| compound | case | method | remark | result |
|---|---|---|---|---|
| α-cristobalite SiO₂(101) slab with 4.9 single Si–OH groups per square nanometer of surface | reaction O-SiH3* + O → O-SiH2* + OH (hydrogen abstraction by a radical; following O-H* + SiH3(NiPr2) → O-SiH3* + HNiPr2; the grafted Si is bonded to one O of the surface), 1.63 nm² cell | HSE06-D3(BJ)//r²SCAN+rVV10 | not checked against measurements | ΔE from infinitely separated reactants to infinitely separated products -0.54 eV |
| a single Sb adatom at a close-packed step of Ta(110) | - | transition-state theory on RPBE with PBEsol's prefactor | the same calculation in r2SCAN+rVV10 missed its lab check on barriers | terrace diffusion hop rate per path at 25 °C 1e+06 s⁻¹; terrace diffusion hop rate per path at 100 °C 1.8e+07 s⁻¹; terrace diffusion hop rate per path at 250 °C 4.9e+08 s⁻¹; terrace diffusion hop rate per path at 400 °C 3e+09 s⁻¹ |